In4Sb3As (P-43m, No. 215) / r2SCAN+rVV10 / slope of ω(P) for the highest-energy phonon 6.5 cm-1/GPa / mode Grüneisen parameter of the highest-frequency phonon 1.63 / minimum of −∂ln ωi/∂ln V over modes with ωi ≥ 50 cm-1 1.1 / K0 49 GPa
MgAg2Zn (Fm-3m, No. 225) / r2SCAN / slope of ω(P) for the highest-energy phonon 4.9 cm-1/GPa / mode Grüneisen parameter of the highest-frequency phonon 1.79 / minimum of −∂ln ωi/∂ln V over modes with ωi ≥ 50 cm-1 1.79 / K0 88 GPa
CsNa2Cl3·2H2O (C2/c, No. 15) / r2SCAN / slope of ω(P) for the highest-energy phonon -12.6 cm-1/GPa / mode Grüneisen parameter of the highest-frequency phonon -0.07 / minimum of −∂ln ωi/∂ln V over modes with ωi ≥ 50 cm-1 -0.16 / K0 21 GPa
rhombohedral BiAlO3 (R3c, No. 161) / r2SCAN / slope of ω(P) for the highest-energy phonon 5.1 cm-1/GPa / mode Grüneisen parameter of the highest-frequency phonon 0.89 / minimum of −∂ln ωi/∂ln V over modes with ωi ≥ 50 cm-1 -1.03 / K0 130 GPa
smirnite (Bi2O2(TeO3)) / r2SCAN+rVV10 / slope of ω(P) for the highest-energy phonon 2.6 cm-1/GPa / mode Grüneisen parameter of the highest-frequency phonon 0.18 / minimum of −∂ln ωi/∂ln V over modes with ωi ≥ 50 cm-1 -0.4 / K0 54 GPa
Rb2CoF6 (Fm-3m, No. 225) / r2SCAN+U (remark: In frozen waves, with the same functional and other k-points, the mode nearest to the one at 247 cm⁻¹ lies at 233, so that frequency is doubtful) / slope of ω(P) for the highest-energy phonon 3.6 cm-1/GPa / mode Grüneisen parameter of the highest-frequency phonon 0.12 / minimum of −∂ln ωi/∂ln V over modes with ωi ≥ 50 cm-1 0.12 / K0 22 GPa
barium pyrovanadate (P-1, No. 2) / r2SCAN / slope of ω(P) for the highest-energy phonon 6.0 cm-1/GPa / mode Grüneisen parameter of the highest-frequency phonon 0.39 / minimum of −∂ln ωi/∂ln V over modes with ωi ≥ 50 cm-1 -0.8 / K0 61 GPa
skutterudite IrP3 (Im-3) / r2SCAN / slope of ω(P) for the highest-energy phonon 3.6 cm-1/GPa / mode Grüneisen parameter of the highest-frequency phonon 1.33 / minimum of −∂ln ωi/∂ln V over modes with ωi ≥ 50 cm-1 -0.08 / K0 183 GPa
Cu2CdSnSe3S (Cm, No. 8) / r2SCAN / slope of ω(P) for the highest-energy phonon 7.5 cm-1/GPa / mode Grüneisen parameter of the highest-frequency phonon 1.51 / minimum of −∂ln ωi/∂ln V over modes with ωi ≥ 50 cm-1 -2.4 / K0 63 GPa
Al2TeSe2 (I41md, No. 109) / r2SCAN+rVV10 / slope of ω(P) for the highest-energy phonon 6.8 cm-1/GPa / mode Grüneisen parameter of the highest-frequency phonon 0.44 / minimum of −∂ln ωi/∂ln V over modes with ωi ≥ 50 cm-1 -1.3 / K0 28 GPa
DyCo2B2 (I4/mmm) / r2SCAN / slope of ω(P) for the highest-energy phonon 3.6 cm-1/GPa / mode Grüneisen parameter of the highest-frequency phonon 0.89 / minimum of −∂ln ωi/∂ln V over modes with ωi ≥ 50 cm-1 -0.29 / K0 151 GPa
CsSmMnSe3 (Cmcm, No. 63) / r2SCAN+rVV10 / slope of ω(P) for the highest-energy phonon 4.0 cm-1/GPa / mode Grüneisen parameter of the highest-frequency phonon 0.40 / minimum of −∂ln ωi/∂ln V over modes with ωi ≥ 50 cm-1 0.39 / K0 25 GPa
CoRu3 (P-6m2, No. 187) / r2SCAN / slope of ω(P) for the highest-energy phonon 2.9 cm-1/GPa / mode Grüneisen parameter of the highest-frequency phonon 3.08 / minimum of −∂ln ωi/∂ln V over modes with ωi ≥ 50 cm-1 1.39 / K0 289 GPa
Pd5Al3 (Pbam, No. 55) / r2SCAN / slope of ω(P) for the highest-energy phonon 3.2 cm-1/GPa / mode Grüneisen parameter of the highest-frequency phonon 1.67 / minimum of −∂ln ωi/∂ln V over modes with ωi ≥ 50 cm-1 1.6 / K0 174 GPa
Bi4Ti3O12 (Aea2) / r2SCAN / slope of ω(P) for the highest-energy phonon 6.5 cm-1/GPa / mode Grüneisen parameter of the highest-frequency phonon 0.64 / K0 83 GPa
hexagonal-diamond Ge (P63/mmc) / r2SCAN / slope of ω(P) for the highest-energy phonon 4.3 cm-1/GPa / mode Grüneisen parameter of the highest-frequency phonon 1.03 / minimum of −∂ln ωi/∂ln V over modes with ωi ≥ 50 cm-1 -1.2 / K0 71 GPa [expt.: Ge (diamond, Fd-3m): bulk modulus 77.2 GPa (298 K)]
HfAu2 (I4/mmm) / r2SCAN / slope of ω(P) for the highest-energy phonon 2.1 cm-1/GPa / mode Grüneisen parameter of the highest-frequency phonon 2.40 / minimum of −∂ln ωi/∂ln V over modes with ωi ≥ 50 cm-1 2.1 / K0 168 GPa
yavapaiite-type BaGe(PO4)2 / r2SCAN / slope of ω(P) for the highest-energy phonon 4.0 cm-1/GPa / mode Grüneisen parameter of the highest-frequency phonon 0.24 / minimum of −∂ln ωi/∂ln V over modes with ωi ≥ 50 cm-1 0.13 / K0 70 GPa
Mn2CoAl (F-43m) / r2SCAN / slope of ω(P) for the highest-energy phonon 4.5 cm-1/GPa / mode Grüneisen parameter of the highest-frequency phonon 1.34 / minimum of −∂ln ωi/∂ln V over modes with ωi ≥ 50 cm-1 1.34 / K0 104 GPa
Sc3NiSi3 (C2/m) / r2SCAN / slope of ω(P) for the highest-energy phonon 5.8 cm-1/GPa / mode Grüneisen parameter of the highest-frequency phonon 1.75 / minimum of −∂ln ωi/∂ln V over modes with ωi ≥ 50 cm-1 0.8 / K0 118 GPa
MgHg2CdTe4 (I-42m) / r2SCAN+rVV10 / slope of ω(P) for the highest-energy phonon 10.4 cm-1/GPa / mode Grüneisen parameter of the highest-frequency phonon 1.75 / minimum of −∂ln ωi/∂ln V over modes with ωi ≥ 50 cm-1 -1.4 / K0 42 GPa
TaRhP (Pnma) / r2SCAN (remark: In frozen waves, with the same functional and other k-points, the mode nearest to the one at 48 cm⁻¹ lies at 58, so that frequency is doubtful) / slope of ω(P) for the highest-energy phonon 2.9 cm-1/GPa / mode Grüneisen parameter of the highest-frequency phonon 1.83 / minimum of −∂ln ωi/∂ln V over modes with ωi ≥ 50 cm-1 1.79 / K0 257 GPa
Na5TaO5 (C2/c) / r2SCAN / slope of ω(P) for the highest-energy phonon 6.8 cm-1/GPa / mode Grüneisen parameter of the highest-frequency phonon 0.54 / minimum of −∂ln ωi/∂ln V over modes with ωi ≥ 50 cm-1 -0.9 / K0 61 GPa
BeGeAsP (Cc) / r2SCAN / slope of ω(P) for the highest-energy phonon 11.6 cm-1/GPa / mode Grüneisen parameter of the highest-frequency phonon 1.65 / minimum of −∂ln ωi/∂ln V over modes with ωi ≥ 50 cm-1 -0.5 / K0 84 GPa